r²SCAN gives Hf2Rh2AsP (P-4m2) (remark: without LO-TO splitting) a highest optical phonon frequency at Γ of 270 cm⁻¹.